DFT results

Crystal	Symmetry	System	Method	Remark	Net spin moment of the cell [μB]	Largest spin moment on one atom [μB]
InAl2As3	P3m1	neutral Al vacancy (site 4 of 4), 36-atom cell	DFT-PBEsol	doubtful: the moment doesn't fit the electron count, so bands are partly filled on this k-mesh	0.625	0.037
LiSr<sub>3</sub>TaO<sub>6</sub>	#167	neutral Ta<sub>Li</sub> center, 44-atom cell	DFT-PBEsol	-	2	0.563
TeBr4	C2/c	neutral Br vacancy (2-fold site), 30-atom cell	PBEsol+D3	-	1	0.246
CaSnAs<sub>2</sub>O<sub>8</sub>	#12	neutral V<sub>As</sub> center, 48-atom cell	DFT-PBEsol	-	1	0.306
MnIn<sub>2</sub>GeO<sub>6</sub>	#146	neutral In<sub>Mn</sub> center, 40-atom cell	r²SCAN+rVV10	doubtful: the moment doesn't fit the electron count, so bands are partly filled on this k-mesh	15.01	4.274
CsLiFeS<sub>2</sub>	#67	P<sub>S</sub> center, 1 in 12	DFT-PBEsol	doubtful: the moment doesn't fit the electron count, so bands are partly filled on this k-mesh	20.77	3.150
Ca<sub>2</sub>CrTaO<sub>6</sub>	#12	neutral Cr<sub>Ca</sub> center, 40-atom cell	SOGGA11	not the ground state	16	3.555
K<sub>2</sub>NaCrF<sub>6</sub>	#225	neutral F<sub>i</sub> center, 30-atom cell	DFT-PBEsol	-	8	2.473